Calculated properties

formula & symmetry & theory & remark & result \\
\hline
KPdO6Br & P312 & mBEEF & doubtful & hole conductivity effective mass (directional harmonic mean) 4.236 m_0 \\
Au3TaS4 & P-43m & PBEsol & - & hole conductivity effective mass (directional harmonic mean) 0.491 m_0; Voigt–Reuss–Hill shear modulus 21.06 GPa; Young's modulus (Voigt–Reuss–Hill average) 54.09 GPa; single-crystal elastic constant C11 86.35 GPa; single-crystal elastic constant C12 19.56 GPa \\
trigonal GaB₃As₃Sb & P3m1, No. 156 & EV93 & - & hole conductivity effective mass (directional harmonic mean) 0.249 m_0 \\
Cu2SiSe3 & Cmc21 & r2SCAN+D4 & - & hole conductivity effective mass (directional harmonic mean) 0.649 m_0 \\
orthorhombic Zn₃SSeTe & Imm2, No. 44 & revTPSS & - & hole conductivity effective mass (directional harmonic mean) 0.265 m_0 \\
tetragonal RbNaMg₂Bi₂ & P4mm, No. 99 & r2SCAN & doubtful & hole conductivity effective mass (directional harmonic mean) 0.452 m_0 \\
BeCd2Zn5Te8 & R3m & PBEsol & - & hole conductivity effective mass (directional harmonic mean) 0.246 m_0; Voigt–Reuss–Hill shear modulus 21.37 GPa; Young's modulus (Voigt–Reuss–Hill average) 55.86 GPa; single-crystal elastic constant C11 78.90 GPa; single-crystal elastic constant C12 32.41 GPa \\
Al4PAsSb2 & Pmm2 & r2SCAN & - & hole conductivity effective mass (directional harmonic mean) 0.256 m_0 \\
cubic Mg₄SnGeO₈ & F4̄3m, No. 216 & PBEsol+D3(BJ) & doubtful & hole conductivity effective mass (directional harmonic mean) 0.835 m_0 \\
trigonal Ba₂CaSe₃ & P3̄m1, No. 164 & SCAN+rVV10 & - & hole conductivity effective mass (directional harmonic mean) 0.537 m_0 \\
tetragonal GeSi₄C₄Sn & I4̄, No. 82 & vdW-DF2 & - & hole conductivity effective mass (directional harmonic mean) 0.572 m_0; Voigt–Reuss–Hill shear modulus 117.3 GPa; Young's modulus (Voigt–Reuss–Hill average) 270.4 GPa; single-crystal elastic constant C11 262.3 GPa; single-crystal elastic constant C12 52.04 GPa \\
orthorhombic K₂InLiTeSe & I2₁2₁2₁, No. 24 & HSE06 & doubtful & hole conductivity effective mass (directional harmonic mean) 0.852 m_0 \\